DFT results

crystal & symmetry & system & functional & remark & result & measured \\
\hline
MnCo2Al & Fm-3m & -0.8% biaxial strain in the (001) plane & DFT (r2SCAN) & - & magnetization M 1.03 μ_B/atom & unstrained MnCo2Al (Fm-3m): saturation moment per atom 1 μB \\
NbTiFe & Imma & - & rMS-RPBEl & doubtful: it relaxed to a cell whose proportions differ from the given one's by over 8% & magnetization M 0.14 μ_B/atom & - \\
SnSiO4 & Cmmm & - & DFT (PBEsol) & without LO-TO splitting & maximum zone-center phonon frequency (no LO-TO splitting) 826 cm⁻¹ & - \\
RaMgPH & P3m1 & (0001) in-plane biaxial strain of -0.5% & PET-MAD-S 1.6+D3(BJ) (machine-learned potential) & - & average volume per atom 23.0 Å3/atom & - \\
LaC₃O₆H₃ & R3m & - & DD-RSH-CAM & - & calculated band gap 8.67 eV & - \\
ScAgSSe & Cm & -3% biaxial strain in the (010) plane, other dimensions held & hybrid DFT (HSE06) & - & calculated band gap 1.42 eV & - \\
AuGaTe₂ & I4̄2d & +3.6% [110] uniaxial strain & MACE-MPA-0 (machine-learned potential) & without LO-TO splitting & maximum zone-center phonon frequency (no LO-TO splitting) 176 cm⁻¹ & - \\
MnTlAl₂ & I4/mmm & - & DFT (r2SCAN) & not the ground state & calculated band gap 0.00 eV & - \\
InGa₅P₄As₂ & P3m1 & keeping the InAl₅P₄As₂ lattice & GFN1-xTB (tight binding) & - & softest optical mode frequency at q = 0 (negative if unstable) 25.66 cm⁻¹ & - \\
MgMoRuIr & F-43m & - & DFT (r2SCAN) & - & density of states within about 0.2 eV of the Fermi energy 1.260 states/eV per atom; average vF 2.108 10⁵ m/s & - \\
LiMgSb & P63mc & - & DFT (PBEsol) & - & average volume per atom 23.7 Å3/atom & - \\
Ba₅V₄O₁₅ & P3̄m1 & - & HLE17 & - & calculated direct gap Eg,dir 1.402 eV & - \\
FrRbCuAgTe₂ & C2/m & - & optB88-vdW & doubtful: the gap is so narrow that the bands may be inverted & average electron effective mass 0.05 m₀ & - \\
In₅P₂As₂Sb & I4̄m2 & - & PET-OMat-S (machine-learned potential) & - & arithmetic mean of the Voigt and Reuss shear moduli 24.76 GPa; Young's modulus E in the Hill approximation 63.31 GPa; C11 85.71 GPa; C12 19.74 GPa; C13 37.24 GPa; C33 69.19 GPa & - \\
TiVSi & P4/nmm & uniaxially strained by +2% along [100], zero transverse strain & DFT (r2SCAN) & - & softest optical mode frequency at q = 0 (negative if unstable) 161.5 cm⁻¹ & - \\
Mg₃ZnS₄ & R3̄m & - & AM05 & - & calculated direct gap Eg,dir 2.064 eV & - \\
TeSeO₆ & R32 & 2/2 superlattice & PET-MAD-S 1.6 (machine-learned potential) & - & mean phonon thermal conductivity κph at a temperature of 300 K 33.24 W/m-K; in-plane (⊥ c) lattice thermal conductivity at room temperature 26.40 W/m-K; lattice contribution to the c-axis thermal conductivity at room temperature 46.92 W/m-K; average lattice thermal conductivity of the isotopically pure crystal at room temperature 34.26 W/m-K & - \\
Ga₂AlP₂As & P3̄m1 & pressurized to 6 GPa & GFN1-xTB (tight binding) & - & softest optical mode frequency at q = 0 (negative if unstable) 87.89 cm⁻¹ & - \\
CdRhNiIn & F4̄3m & - & DFT (LDA) & without LO-TO splitting & maximum zone-center phonon frequency (no LO-TO splitting) 201 cm⁻¹ & - \\
Ga₂Te₅ & I4/m & -2.4% [001] uniaxial strain & DFT (PBEsol) & - & average volume per atom 29.8 Å3/atom & - \\
AgInTe₂O₈ & C2/m & - & DFT (PBEsol) & - & softest optical mode frequency at q = 0 (negative if unstable) 55.69 cm⁻¹ & - \\
LaScO₃ & R3̄ & - & DFT (r2SCAN) & - & static dielectric constant 22.4 & LaScO3 (Pnma): static permittivity 30 (298 K) \\
TiTaWAl & P4mm & - & hybrid DFT (HSE06) & - & average volume per atom 16.4 Å3/atom & - \\
Hf2Zr3TiN6 & P-62m & - & SevenNet-l3i5 (machine-learned potential) & - & C44 118.2 GPa; polycrystalline Poisson's ratio ν (Hill average) 0.287; polycrystalline longitudinal elastic wave velocity vl 7.043 km s⁻¹; polycrystalline shear wave velocity 3.851 km s⁻¹; Debye temperature from elastic constants 563.7 K & - \\